DFT results

| compound | space group | case | method | result | observed |
|---|---|---|---|---|---|
| O9Pb3Ti2Zr | P4mm, tetragonal | - | DFT (PBEsol) | formation energy -2.46 eV atom⁻¹ | - |
| CaO9Sr2Ta3 | Cmmm, orthorhombic | - | MACE-MPA-0 (machine-learned potential) | formation energy -2.98 eV atom⁻¹ | - |
| AlAs4GaIn2 | P3m1, trigonal | - | MACE-MPA-0 (machine-learned potential) | formation energy -0.31 eV atom⁻¹ | - |
| cubic F3MgNa | - | - | GW (G0W0@PBE) | calculated minimum direct band gap 10.88 eV | - |
| O5Y2Zr | C2/c, monoclinic | - | MACE-MPA-0+D3(BJ) (machine-learned potential) | formation energy -3.67 eV atom⁻¹ | - |
| GaN3Sc2 | Immm, orthorhombic | uniaxial strain ε = +3.6% along [100] | revPBE | calculated minimum direct band gap 1.706 eV | - |
| Al2BiP | P3m1, trigonal | - | SevenNet-0 (machine-learned potential) | V/N 26.1 Å³ per atom | - |
| Mo2N | I41/amd | +3% biaxial strain in the (001) plane | DFT (PBEsol) | unit-cell parameter a 4.342 Å; c-axis length 7.717 Å; volumetric mass density 9.400 g/cm3; average nearest-neighbor distance 2.049 Å; shortest bond length from N to its first coordination sphere 2.049 Å; largest N–ligand distance in the first coordination shell 2.174 Å | unstrained Mo2N (tetragonal, I41/amd): a = 4.21, c = 8.06 Å; unstrained Mo2N (β, tetragonal, I41/amd): density = 9.3 g/cm³ |
| Si2TaTi | Cmmm, orthorhombic | - | DFT (PBEsol) | unit-cell parameter a 3.539 Å; b 4.493 Å; c-axis length 7.497 Å; volumetric mass density 7.941 g/cm3; average nearest-neighbor distance 2.559 Å; shortest bond length from Ti to its first coordination sphere 2.541 Å | - |
| BaClSbSr | P4/mmm, tetragonal | - | r2SCAN meta-GGA | softest optical mode frequency at q = 0 (negative if unstable) 28.37 cm⁻¹ | - |
| Ag2NbO6Ta | R3, rhombohedral | - | optB86b-vdW | hole conductivity effective mass (directional harmonic mean) 1.777 m_e | - |
| ReS3SeTa | P3m1, trigonal | - | PBE+D3(BJ) | volumetric mass density 8.225 g/cm3; average nearest-neighbor distance 2.446 Å; unit-cell parameter a 3.277 Å; c-axis length 11.77 Å; avg. NN distance at the Re site (6 neighbors) 2.456 Å | - |